Calculated properties

vdW-DF-cx predicts that Fe substituting for Cr in V3Cr in P4/mmm (1 in 8) (remark: doubtful: it includes the strain energy of another functional's geometry) has a substitution energy of -0.76 eV.

r²SCAN predicts that a V$_\text{Bi}$ (q = 0) center (site 2 of 2) in Sc$_{4}$AsBi$_{3}$ in Cmmm (32-atom host supercell) has a mean outward shift of the defect site's first shell of neighbours of -0.025 Å and a largest shift of a host atom of 0.053 Å.

HSE06 predicts that a H$_\text{i}$ (q = 0) center in La$_{2}$AsTe in R$\bar{3}$m (supercell size: 28 atoms, reference: pure elements) (remark: doubtful: it includes the strain energy of another functional's geometry) has a formation energy of -0.06 eV.

r²SCAN gives FePt$_{3}$Cu$_{4}$ in P$\bar{1}$ a density of states within about 0.4 eV of the Fermi level of 0.502 states/eV per atom, a spin polarisation near the Fermi level of -35.75 % and a largest spin moment on one atom of 3.256 μB.

r²SCAN gives a neutral Cr vacancy (site 2 of 3) in Cr3NbTi2N6 in P3m1 (48-atom cell) a mean outward shift of the defect site's first shell of neighbours of 0.116 Å and a largest shift of a host atom of 0.141 Å.

r²SCAN+SOC gives a Ga$_\text{Sn}$ center (10-fold site) in Pd$_{2}$AgSn$_{4}$ in R$\bar{3}$m (substituted fraction x = 1/16) a density of states within about 0.4 eV of the Fermi level of 0.367 states/eV per atom.

r²SCAN gives HfPdZn$_{2}$ (110) in F$\bar{4}$3m (6.7 Å thick layer) a density of states within about 0.2 eV of the Fermi level of 0.601 states/eV per atom.

PET-OMat-S (machine-learned potential) gives HfZrNi$_{2}$Au in Cmmm a formation energy of -0.59 eV/atom.

PBEsol gives an As$_\text{O}$ center in anatase (TiO$_{2}$) (substituted fraction x = 1/20) a substitution energy of 7.49 eV.

HSE06 predicts that InCrO$_{3}$ (10$\bar{1}$1) in R$\bar{3}$ (8.6 Å thick layer) has a surface energy of 1.95 J/m2.

LDA predicts that Ti$_{2}$Cr$_{2}$CN$_{3}$ in R$\bar{3}$m has a net magnetic moment of 0.00 μB/atom.

r²SCAN gives Hf$_{3}$Co$_{2}$NiSi$_{3}$ (11$\bar{2}$0) in P3m1 (3.9 Å thick layer) a mean distance to the nearest neighbour of 2.275 Å, a distance between the film's outermost nuclei of 2.812 Å and a shortest distance between two atoms of 2.185 Å.

PBEsol predicts that Co4Cu3PtNi6 in P1 has a volume of 11.0 Å³/atom.

EAM (force field) predicts that Co$_{6}$Ni$_{7}$Cu in P3m1 has an elastic constant C44 of 57.29 GPa and a Poisson's ratio (Hill average) of 0.316.

r²SCAN gives TiAlV$_{2}$C$_{4}$ (010) in C2/m (7.4 Å thick layer) a surface energy of 3.19 J/m2.

r²SCAN gives a B$_\text{i}$ (q = 0) center in Hf$_{5}$TiC$_{6}$ in P$\bar{3}$m1 (36-atom host supercell) a density of states within about 0.4 eV of the Fermi level of 0.182 states/eV per atom.

HSE06 predicts that a Be$_\text{Si}$ center in ZnSiO$_{3}$ in Ibam (substituted fraction x = 1/8) (remark: doubtful: the cell isn't fully relaxed) has a calculated widest gap near the Fermi level of 3.013 eV, a calculated gap between filled and empty levels of 0.389 eV, a net spin moment of the cell of 2 μB and a largest spin moment on one atom of 0.437 μB.

LDA predicts that a V$_\text{Al}$ (q = 0) center in Ag$_{7}$Al in P4/mmm (32-atom supercell, Ag-rich conditions) (remark: doubtful: it includes the strain energy of another functional's geometry) has a formation energy of 1.38 eV.

DD-RSH-CAM predicts that a Ca$_\text{Mg}$ center (5-fold site) in Mg$_{3}$BN$_{3}$ in P4/mmm (substituted fraction x = 1/24) has a calculated widest gap near the Fermi level of 1.865 eV and a calculated gap between filled and empty levels of 1.865 eV.

PET-OMat-S (machine-learned potential) gives InSbTe$_{2}$ in R3m a bulk modulus of 18 GPa.

MS1 predicts that the (101) surface of Sc5In4Ga in P4/mmm (9.4 Å film) (remark: doubtful) has a density of states within about 0.2 eV of the Fermi level of 0.852 states/eV per atom.

rVV10 predicts that PtPd$_{2}$Te$_{3}$Se$_{3}$ in R3 has a density of states within about 0.2 eV of the Fermi level of 0.454 states/eV per atom, a shear modulus (Hill average) of 24.88 GPa, a Young's modulus (Hill average) of 65.62 GPa, an elastic constant C11 of 122.6 GPa, an elastic constant C12 of 49.64 GPa and an elastic constant C13 of 40.54 GPa.

PBEsol predicts that TaRhNiZn (100) in I$\bar{4}$m2 (7.7 Å thick layer) has a work function of 4.66 eV.

r²SCAN gives the (110) surface of LiTiSi2O6 in C2/c (12.6 Å film) a surface energy of 0.88 J/m2.